Q: What does r2SCAN+rVV10 give for K2Pd3Se4 (space group Fddd, #70) (remark: without LO-TO splitting)?
A: The ω_max(Γ) is 257 cm-1.

Task: estimate the r²SCAN result for Ta7Fe6 (space group R-3m, #166) (remark: without LO-TO splitting).
Answer: ω_max(Γ) 338 cm-1

Task: estimate the r2SCAN+rVV10 result for BaAg2SiTeSe3 (space group P1, #1) (remark: without LO-TO splitting).
Answer: ω_max(Γ) 413 cm-1

Task: estimate the r2SCAN+U result for MnSn(PO4)2 (space group P21/m) (remark: without LO-TO splitting).
Answer: ω_max(Γ) 1253 cm-1

Q: What does r2SCAN+rVV10 give for CsLuS2 (space group R-3m) (remark: without LO-TO splitting)?
A: The ω_max(Γ) is 289 cm-1.

Q: What does r²SCAN give for SrSbO2F (space group P21/m) (remark: without LO-TO splitting)?
A: The ω_max(Γ) is 708 cm-1.

Q: What does r2SCAN+rVV10 give for WTeSe (space group P-3m1) (remark: without LO-TO splitting)?
A: The ω_max(Γ) is 298 cm-1.

Q: What does r2SCAN+U give for Nb2MoO6 (space group P2/c, #13) (remark: without LO-TO splitting)?
A: The ω_max(Γ) is 725 cm-1.